Simulation summary

compound	space group	case	functional	remark	energy measured from that of the P1 ordering with an unlike-pair fraction of 40% [meV per atom]
RuCo₃NiAg₃	P1, #1	P1 order with 53% unlike pairs	HSE	doubtful: it includes the strain energy of another functional's geometry	7.447